PET-MAD-S 1.6 (machine-learned potential) run on tetragonal BaMoN2 in No. 129 finished: frequency of the lowest Γ-point optical mode (negative values denote imaginary frequencies) = -168.9 cm⁻¹
LDA run on SnSe in P3m1 (remark: doubtful: it relaxed to a cell whose proportions differ from the given one's by over 8%) finished: average electron speed at the Fermi level = 6.614 10⁵ m/s